Simulation summary

Calculations on CuPS3 [P42/mnm] (+3.6% uniaxial strain along [001]) with r²SCAN yield an ε(0) of 8.7.

With PBEsol, we obtain for In2Mg2O5 [R3m] (+1.5% uniaxial strain along [0001]) an ε(0) of 14.9.

Calculations on Mg6S5 [C2/m] with PBEsol yield an ε(0) of 27.3.

Calculations on In3AlP3As [R3m] with PBEsol (remark: doubtful) yield an ε(0) of 13.7.

Calculations on Zn2HgMg2Se5 [I-4m2] with r²SCAN yield an ε(0) of 10.8.

Calculations on magnesium orthosilicate [P-3m1] (+2% biaxial strain in the (0001) plane) with r2SCAN+D3(BJ)-ATM yield an ε(0) of 8.4. As measured, unstrained Mg2SiO4 (forsterite, Pnma) has a static permittivity of 6.2 (298 K).

With r²SCAN, we obtain for In2P2S2Te5Se [P1] (+1% uniaxial strain along [010], other dimensions held) (remark: doubtful) an ε(0) of 12.4.

With LDA, we obtain for cubic perovskite CsMgCl3 [Pm-3m] an ε(0) of 7.9.